{"compound": "gas-phase oxidative addition IrCp + CH3CH2I → Ir(C2H5)CpI", "method": "CCSD(T)//ωB97X-D3(BJ)", "remark": "the same calculation in ωB97M-V missed its lab check on transition metals' reaction enthalpies; strong spin-orbit coupling is left out", "ΔrH(298 K) [kJ mol⁻¹]": -412.1}
{"compound": "α-quartz germanium oxide", "system": "Ge-site Li, optimal growth conditions for doping, Li at -3.34 eV and Ge at -3.08 eV on a chemical-potential scale where the pure elements are 0", "method": "r2SCAN with HSE06 band edges", "remark": "an unsure finite-size correction; not checked against measurements", "formation energy (charge -3, Fermi level at VBM) [eV]": 17.34}
{"compound": "interstitial O in non-crystalline InGaZnO4", "system": "relative to (1/2)O2 with EF at the CB minimum, site whose relaxed q = 0 state is a peroxy group, bonds in Å: first O to Ga 1.88 and Zn 2.07, second O to Zn 2.00 and 2.22", "method": "HSE06 (relaxed in HSE06)", "remark": "a learned potential made the glass; not checked against measurements, and a related check on crystals missed; one site in one model; includes a lasting rearrangement of the glass", "E^f (q = -2) [eV]": -1.24}
{"compound": "bare Al(111) surface", "system": "ordered monolayer of the carboxylic acid C13H23F3O2 (R-COOH → RCOO* + ½ H2, R = 12,12,12-trifluorododecyl), areal density 4.15 nm⁻², 2-molecule supercell", "method": "r2SCAN+rVV10 on rev-vdW-DF2 geometries", "remark": "not checked against measurements", "WF of the uncoated surface [eV]": 4.15}
{"compound": "SrO-terminated tetragonal SrTiO3(001), hydroxylated and reconstructed, with bridging OH (two Sr each) and lattice OH, plus 0.8 adsorbed HCl per nm²", "system": "removal of one surface atom as H2O(g), lateral cell area of 1.21 nm²", "method": "RPBE//r2SCAN+rVV10", "remark": "not checked against measurements; a rebuilt layer, which a real surface needn't reach; an upper bound", "energy of removal at the most favourable site found, using surface ligands where any are needed [eV]": 0.49}
{"compound": "reaction Ru(PhEt)(chd)* → Ru(PhEt)* + chd* on Ru(0001) precovered with 7.5 O per nm²", "system": "1.59 nm² cell, PhEt: ethylbenzene, chd: 1,3-cyclohexadiene", "method": "harmonic transition-state theory on r2SCAN+rVV10//rev-vdW-DF2", "remark": "the same calculation in rev-vdW-DF2 missed its lab check on clean surfaces' barriers; the path may rise further; only an estimate, as no saddle converged; may be too fast, as any rise to the separated fragments isn't counted", "log10(k1/s⁻¹), forward step, T = 200 °C": -2.5, "log10(k1/s⁻¹), forward step, T = 300 °C": 0.1, "log10(k1/s⁻¹), forward step, T = 400 °C": 1.9}
{"compound": "protonolysis reaction GaH2(C2H5)(g) + H2(g) → GaH3(g) + C2H6(g)", "method": "transition-state theory with Eckart tunneling on r2SCAN-D4//ωB97X-D3(BJ)", "remark": "the same calculation in ωB97M-V missed its lab check on rates", "log10 rate constant (cm3 molecule-1 s-1, 100 °C, high-P limit)": -26.4, "log10 rate constant (cm3 molecule-1 s-1, 200 °C, high-P limit)": -23.5, "log10 rate constant (cm3 molecule-1 s-1, 300 °C, high-P limit)": -21.6, "log10 rate constant (cm3 molecule-1 s-1, 400 °C, high-P limit)": -20.2}
{"compound": "gas-phase dissociative electron attachment e⁻ + Ge(hmds)(OH) → Ge(hmds)⁻ + OH", "system": "hmds: bis(trimethylsilyl)amido", "method": "r2SCAN-D4//ωB97X-D3(BJ)", "remark": "not checked against measurements", "thermodynamic energy threshold E_thr at 0 K [eV]": 3.32}
{"compound": "(001)Ge/HfO2 structure", "system": "Ge dangling bond (backed by three Ge) (charge -1; 0.2 Å into the Ge from the interface; nearest its centre are Ge at 0.0 Å, Ge at 2.5 Å and Ge at 2.5 Å) in a stack", "method": "PBEsol on HSE06 geometries", "remark": "atoms' shifts narrowly missed their lab check; one small model of the interface", "defect-induced Ge 2p XPS binding energy shift in the initial-state approximation, averaged over 2 atoms located 4.1 Å from the center of the defect [eV]": -0.24, "defect-induced initial-state ΔEB(O 1s) for one atom at a distance of 4.1 Å from the defect center [eV]": -0.17}
{"compound": "α-cristobalite SiO2(101) slab bearing 4.9 single silanols (≡Si-OH) per square nanometer of surface", "system": "band of the torsion of OH bonded to Si (mixed with the bend of OH bonded to Hf; the lower in wavenumber of 2 such; one mode per cell) at the reacting site after the step Hf-O-H* + GaMe3 → Hf-O-GaMe2* + CH4 (earlier: HfCl4 binds at O-H and loses Cl as HCl, then H2O replaces the grafted group's Cl with OH, releasing HCl (three times)), lateral cell size 1.6 nm²", "method": "rev-vdW-DF2", "remark": "such values missed their lab check in r2SCAN+rVV10; the product may have lower forms", "harmonic frequency [cm^-1]": 774}
{"compound": "interstitial O near the Si(001)/SiO2 interface", "system": "bonded to 2 Si (charge +2) or 2 Si (charge -2), 0.4 Å into Si from interface 1", "method": "HSE06", "remark": "one site in one model; includes a wider rearrangement of the stack; the defect moves or rebonds away from this site; its depth differs with its charge; this method missed its lab check", "effective Hubbard correlation energy U of the defect at charge +1 [eV]": -2.49}
{"compound": "isolated slab of 6 cation layers cleaved from bulk rutile TiO2 (P42/mnm) along the (110) plane", "system": "2×1 cell, bare, 1 Ce_Ti per 38 Å² cell, dopants in the middle layers", "method": "r2SCAN+rVV10", "remark": "not checked against measurements", "mean doping-induced bond-vector change in cation layer 1 from the surface, averaged over both faces [Å]": 0.01, "mean doping-induced bond-vector change in cation layer 2 from the surface, averaged over both faces [Å]": 0.03, "mean doping-induced bond-vector change in cation layer 3 from the surface, averaged over both faces [Å]": 0.12}